DFT results

With SevenNet-0 (machine-learned potential), we obtain for PdPt₅NiSn [Pmmm] a shear modulus (VRH average) of 43.93 GPa, a Young's modulus (Voigt–Reuss–Hill average) of 122.9 GPa, a highest Γ-point phonon frequency of the simulation cell of 157.0 cm-1, a polycrystalline Poisson's ratio ν (Hill average) of 0.399, a longitudinal sound velocity vl (polycrystalline) of 3.956 km s⁻¹ and a polycrystalline transverse sound velocity of 1.622 km s⁻¹.